DFT results

zinc-blende gallium antimonide, Fe_i center
functional: DD-RSH-CAM
remark: an unsure finite-size correction; a lower state may be missing; this method missed its lab check on levels
zero-phonon line for electron capture in charge state +2: 0.66 eV
reorganization energy for electron capture by the q = +2 defect: 0.07 eV
avg. phonon energy (e⁻ capture at q = +2): 21 meV
HR factor S, lower limit (e⁻ capture, charge state +2): 3.3
configuration-coordinate crossing-point barrier for electron capture by the +2 charge state: 1.27 eV
emission peak energy for radiative electron capture in charge state +2: 0.59 eV